{"compound": "Ra2I3Br", "space_group": "C2/m", "method": "r2SCAN+rVV10", "energy above the convex hull [meV atom⁻¹]": 65, "E_coh per atom [eV per atom]": 3.66, "density [g/cc]": 5.33, "DFT+SOC formation energy [eV per atom]": -2.117}